Simulation summary

According to DFT-LDA, TiIn (space group P4/mmm, #123) has a density of states within about 0.2 eV of the Fermi energy of 0.781 states/eV per atom and a mean Fermi velocity ⟨vF⟩ of 3.714 10⁵ m/s. At the r²SCAN level, C38-type manganese aluminum germanide (+1% uniaxial strain along [001]) shows a density of states within about 0.2 eV of the Fermi energy of 0.324 states/eV per atom, a spin polarisation near the Fermi level of 48.20 %, a maximum atom-resolved spin moment of 2.616 μ_B, an energy difference ΔE with respect to the unstrained lattice of 1.120 meV/atom and a σ (uniaxial, tension positive) of 2.291 GPa. Experimentally, unstrained MnAlGe (Cu2Sb type, P4/nmm) has an ordered moment of 1.7 μB (for Mn, M(I) site). At the HSE level, β-molybdenum digermanide (space group I4/mmm, #139) shows a density of states within about 0.2 eV of the Fermi energy of 0.070 states/eV per atom. According to N12, ScAu2Al (space group Fm-3m) has a density of states within about 0.2 eV of the Fermi energy of 0.458 states/eV per atom and a mean Fermi velocity ⟨vF⟩ of 6.644 10⁵ m/s. At the SCAN level, NiBi2 (space group C2/m) (+2.4% uniaxial strain along [001]) shows a density of states within about 0.2 eV of the Fermi energy of 0.470 states/eV per atom. At the DFT-LDA level, cobalt monotelluride (space group P63/mmc, #194) (on the lattice of CrTe) shows a density of states within about 0.2 eV of the Fermi energy of 1.356 states/eV per atom, a mean Fermi velocity ⟨vF⟩ of 2.489 10⁵ m/s, a spin polarisation near the Fermi level of -48.13 % and a maximum atom-resolved spin moment of 1.079 μ_B. At the HSE level, W2Ru (space group Cmmm, #65) shows a density of states within about 0.2 eV of the Fermi energy of 0.556 states/eV per atom. At the AM05 level, V3Mo2 (space group R-3m, #166) (at 3 GPa) shows a density of states within about 0.2 eV of the Fermi energy of 0.849 states/eV per atom. At the GGA-PBEsol level, CaLa2PtN (space group P4/mmm, #123) shows a density of states within about 0.2 eV of the Fermi energy of 0.853 states/eV per atom. According to r²SCAN, BaAu3Ge (space group I4mm, #107) has a density of states within about 0.2 eV of the Fermi energy of 0.417 states/eV per atom, a free-carrier plasma energy averaged over all directions of 3.615 eV, a ħω_p,ab of 3.536 eV, an unscreened plasma frequency along c of 3.768 eV, a directionally averaged resistivity–mean free path product of 21.09 10⁻¹⁶ Ω m² and a bulk resistivity × MFP, basal plane of 21.32 10⁻¹⁶ Ω m². At the r²SCAN level, NbRh5 (space group Cmmm) (+2.4% biaxial strain in the (001) plane) shows a density of states within about 0.2 eV of the Fermi energy of 0.828 states/eV per atom, an energy difference ΔE with respect to the unstrained lattice of 21.05 meV/atom and a ⟨σ∥⟩ (tension positive) of 9.248 GPa. According to AM05, SrCu2Ge2 (space group I4/mmm, #139) has a density of states within about 0.2 eV of the Fermi energy of 0.310 states/eV per atom. According to GGA-PBEsol, BaHfSb2 (space group R-3m, #166) (on the lattice of BaHfAs2) has a density of states within about 0.2 eV of the Fermi energy of 0.237 states/eV per atom and a mean Fermi velocity ⟨vF⟩ of 6.546 10⁵ m/s. At the HSE12 level, RuB2 (space group Pmmn) (+0.5% biaxial strain in the (010) plane) shows a density of states within about 0.2 eV of the Fermi energy of 0.106 states/eV per atom. At the DFT-LDA level, Ti5Al2 (space group C2/m, #12) (at 12 GPa) shows a density of states within about 0.2 eV of the Fermi energy of 0.943 states/eV per atom. At the r2SCAN+SOC level, Pt3Au2 (space group R-3m) shows a density of states within about 0.2 eV of the Fermi energy of 0.868 states/eV per atom. According to r2SCAN+rVV10, VPd2Cu (space group P4/mmm, #123) has a density of states within about 0.2 eV of the Fermi energy of 0.825 states/eV per atom and a mean Fermi velocity ⟨vF⟩ of 3.651 10⁵ m/s. At the DFT-LDA level, Ba2AuO4 (space group I4/mmm, #139) shows a density of states within about 0.2 eV of the Fermi energy of 0.089 states/eV per atom. At the GGA-PBEsol level, BaAg2SnO4 (space group I222, #23) shows a density of states within about 0.2 eV of the Fermi energy of 0.054 states/eV per atom, an arithmetic mean of the Voigt and Reuss shear moduli of 20.71 GPa, a modulus of elasticity (Hill average) of 56.68 GPa, a ν (Hill average) of 0.368, an aggregate compressional wave velocity VP of 3.809 km/s and a transverse elastic wave velocity in the polycrystal of 1.740 km/s. At the HSE level, TaSi (space group Pnma, #62) shows a density of states within about 0.2 eV of the Fermi energy of 0.406 states/eV per atom. According to r2SCAN-L, TiTa3N4 (space group P-6m2) (on the lattice of TiMo3N4) has a density of states within about 0.2 eV of the Fermi energy of 0.426 states/eV per atom. At the r²SCAN level, Zr5Ru3 (space group P4/mmm, #123) shows a density of states within about 0.2 eV of the Fermi energy of 0.643 states/eV per atom. At the optB88-vdW level, La2Si (space group Cmcm, #63) shows a density of states within about 0.2 eV of the Fermi energy of 0.964 states/eV per atom. At the GGA-PBEsol level, LaWO4 (space group Cmmm, #65) shows a density of states within about 0.2 eV of the Fermi energy of 0.385 states/eV per atom, an arithmetic mean of the Voigt and Reuss shear moduli of 49.74 GPa, a modulus of elasticity (Hill average) of 136.2 GPa, a ν (Hill average) of 0.369, an aggregate compressional wave velocity VP of 5.646 km/s and a transverse elastic wave velocity in the polycrystal of 2.572 km/s. At the DFT-LDA level, Au2AgSn (space group P4/mmm, #123) shows a density of states within about 0.2 eV of the Fermi energy of 0.271 states/eV per atom and a mean Fermi velocity ⟨vF⟩ of 10.27 10⁵ m/s. At the WC level, SrSb (space group Immm, #71) shows a density of states within about 0.2 eV of the Fermi energy of 0.231 states/eV per atom and a mean Fermi velocity ⟨vF⟩ of 3.518 10⁵ m/s. At the GGA-PBEsol level, VPtGe (space group P21/m, #11) (+4.5% biaxial strain in the (100) plane, other dimensions held) shows a density of states within about 0.2 eV of the Fermi energy of 0.620 states/eV per atom and a ⟨σ∥⟩ (tension positive) of 15.66 GPa. According to r2SCAN+rVV10, Mg2Co3Ga (space group R-3m, #166) (+2% biaxial strain in the (0001) plane) has a density of states within about 0.2 eV of the Fermi energy of 0.354 states/eV per atom, a spin polarisation near the Fermi level of -20.70 %, a maximum atom-resolved spin moment of 1.628 μ_B, an energy difference ΔE with respect to the unstrained lattice of 9.489 meV/atom and a ⟨σ∥⟩ (tension positive) of 5.207 GPa. According to MS-PBEl, BaRh2Cu (space group R-3m, #166) has a density of states within about 0.2 eV of the Fermi energy of 1.033 states/eV per atom and a mean Fermi velocity ⟨vF⟩ of 1.749 10⁵ m/s. According to HSE, ScPdF6 (space group P-1, #2) has a density of states within about 0.2 eV of the Fermi energy of 0.482 states/eV per atom. At the rev-vdW-DF2 level, YScAu2Ge2 (space group P3m1, #156) (+0.8% biaxial strain in the (0001) plane) (remark: doubtful: the average over energy may be far from the value at the Fermi level itself, and can even change the other way) shows a density of states within about 0.2 eV of the Fermi energy of 0.267 states/eV per atom. According to r²SCAN, SrMgCu2 (space group R3m, #160) has a density of states within about 0.2 eV of the Fermi energy of 0.472 states/eV per atom, a mean Fermi velocity ⟨vF⟩ of 6.205 10⁵ m/s, a free-carrier plasma energy averaged over all directions of 5.191 eV, a ħω_p,ab of 5.780 eV, a directionally averaged resistivity–mean free path product of 14.28 10⁻¹⁶ Ω m² and a bulk resistivity × MFP, basal plane of 12.21 10⁻¹⁶ Ω m².